DFT results

1. c-boron nitride, native boron interstitial, charge 0, spin 1/2, about C2v symmetry, nucleus: B with 4 N at 1.54 to 1.58 Å, 2.43 Å from the atom with the most spin, mean of 2 alike: HSE06 hybrid DFT (remark: in a test radical the isotropic part was over 25% off the all-electron value) principal ¹¹B hyperfine value (smallest in size) 2.34 MHz, principal ¹¹B hyperfine value (middle in size) 2.52 MHz, principal ¹¹B hyperfine value (largest in size) 5.63 MHz, core-polarization part of the isotropic ¹¹B hyperfine coupling 0.11 MHz
2. quartz (silicon dioxide) (P3221, trigonal), germanium-boron pair (Ge_Si–B_Si), charge 0, spin 1/2, about C1 symmetry, nucleus: B with 3 O at 1.37 Å, part of the defect, 2.31 Å from the atom with the most spin: HSE06 hybrid DFT (remark: in a test radical the isotropic part was over 25% off the all-electron value) principal ¹¹B hyperfine value (smallest in size) -1.71 MHz, principal ¹¹B hyperfine value (middle in size) -2.17 MHz, principal ¹¹B hyperfine value (largest in size) 2.54 MHz, core-polarization part of the isotropic ¹¹B hyperfine coupling 0.15 MHz
3. 4H-carborundum, oxygen-boron pair (O_C–B_Si), 4H polytype, charge 0, spin 1/2, on the hexagonal site of C and the quasi-cubic site of Si, about Cs symmetry, nucleus: B with 3 C at 1.65 Å, part of the defect and with the most spin: HSE06 hybrid DFT (remark: in a test radical the isotropic part was over 25% off the all-electron value) principal ¹¹B hyperfine value (smallest in size) 16.3 MHz, principal ¹¹B hyperfine value (middle in size) 16.6 MHz, principal ¹¹B hyperfine value (largest in size) 69.4 MHz, core-polarization part of the isotropic ¹¹B hyperfine coupling -24.6 MHz
4. wurtzite gallium(III) nitride (P63mc, hexagonal), vacancy-boron pair (V_Ga–B_Ga), charge 0, spin 3/2, about C1 symmetry, nucleus: B with 4 N at 1.60 to 1.66 Å, part of the defect, 1.6 Å from the atom with the most spin: HSE06 hybrid DFT (remark: in a test radical the isotropic part was over 25% off the all-electron value) principal ¹¹B hyperfine value (smallest in size) -5.68 MHz, principal ¹¹B hyperfine value (middle in size) -8.24 MHz, principal ¹¹B hyperfine value (largest in size) -8.82 MHz, core-polarization part of the isotropic ¹¹B hyperfine coupling 0.72 MHz